{"compound": "Ti12HfIn3", "space_group": "Imm2", "method": "r²SCAN", "distance from Hf to its farthest first-shell neighbor [Å]": 2.980}